* SnGeMnTe4 in Cm: DFT-r2SCAN net magnetization 0.57 Bohr magnetons per atom
* Cu2Ga4As2SeS3 in C2: PET-MAD-S 1.6 (machine-learned potential) transverse elastic wave velocity in the polycrystal 2.666 km s⁻¹, θD from elastic constants 322.8 K
* Cu3InSb in P-6m2: DFT-PBEsol density of states N(E) averaged over approximately EF ± 0.2 eV 0.399 states/eV per atom
* TiZrSn2As2 in P4mm: vdW-DF3-opt1 density of states N(E) averaged over approximately EF ± 0.2 eV 0.488 states/eV per atom
* Ta6V2CrCo3 in Immm: DFT-r2SCAN (remark: doubtful) crystal density 13.25 g/cm³, mean nearest-neighbour distance 2.668 Å, cell parameter a 4.374 Å, lattice constant b 6.177 Å, cell length c 13.14 Å, mean Cr–neighbor distance (8 nearest neighbors) 2.663 Å
* KCdP in P-6m2: PET-OMat-S (machine-learned potential) V/N 29.2 Å³ per atom
* ZrCoNiSi2 in I-4m2, uniaxial [001] strain of +1%: DFT (LDA) density of states N(E) averaged over approximately EF ± 0.2 eV 0.693 states/eV per atom, degree of spin polarisation around EF 4.96 %, largest atomic spin magnetic moment 0.452 μB
* LaTi2CoPd in I4mm: DFT-r2SCAN density of states N(E) averaged over approximately EF ± 0.2 eV 0.738 states/eV per atom
* CaPdRhP2 in I-4m2, cell parameters taken from CaPdNiP2: DFT (LDA) density of states N(E) averaged over approximately EF ± 0.2 eV 0.464 states/eV per atom
* MgMnCr4Se8 in F-43m: MACE-MPA-0 (machine-learned potential) V/N 22.1 Å³ per atom
* Y4Cu4O4SSe3 in P4mm: DFT-r2SCAN ΔEf -2.21 eV per atom
* ScHfC2 in P63/mmc: MACE-MPA-0 (machine-learned potential) elastic stiffness constant C44 97.62 GPa, Poisson's ratio νH in the Hill approximation 0.266, polycrystalline longitudinal elastic wave velocity vl 6.661 km s⁻¹, transverse elastic wave velocity in the polycrystal 3.759 km s⁻¹, θD from elastic constants 531.8 K
* CaPr2S3 in P-3m1: PBEsol+SOC density of states N(E) averaged over approximately EF ± 0.2 eV 2.068 states/eV per atom, largest atomic spin magnetic moment 2.027 μB, magnitude of the largest atomic orbital magnetic moment 1.700 μB
* Sr3VPO8 in R3m, under 10 GPa: vdW-DF-cx V/N 12.2 Å³ per atom
* Cd7Se5Te2 in R-3m: PET-MAD-S 1.6 (machine-learned potential) (remark: without LO-TO splitting) highest-frequency Γ mode without LO–TO splitting 160 cm⁻¹
* RuPb4P4 in P1: DFT-r2SCAN (remark: without LO-TO splitting) highest-frequency Γ mode without LO–TO splitting 340 cm⁻¹
* MgNb2Si2 in P4/mbm, cell parameters taken from MgMo2Si2: HISS+SOC calculated energy gap 0.00 eV
* CrWN2 in Pmm2: revTPSS (remark: doubtful: it includes the strain energy of another functional's geometry) ΔEf -0.33 eV per atom
* K2ThSnS4 in P2/m: HISS+SOC calculated lowest direct band-gap energy E_dir 2.378 eV, mh* (harmonic average over directions) 0.545 m0
* NiRh2 in Immm, cell parameters taken from IrRh2: DFT-HSE06 calculated energy gap 0.00 eV
* ScRhAgAu in Pmmm: r²SCAN-L density of states N(E) averaged over approximately EF ± 0.2 eV 0.139 states/eV per atom
* Co3GeAl2 in P4/mmm: DFT-PBEsol softest optical mode frequency at q = 0 (negative if unstable) 125.2 cm⁻¹
* Cd4BeS4Se in R3m: r²SCAN0+SOC calculated lowest direct band-gap energy E_dir 2.710 eV
* InAl3AsSb3 in R3m, cell parameters taken from InAl3PSb3: PET-OMat-S (machine-learned potential) (remark: without LO-TO splitting) highest-frequency Γ mode without LO–TO splitting 330 cm⁻¹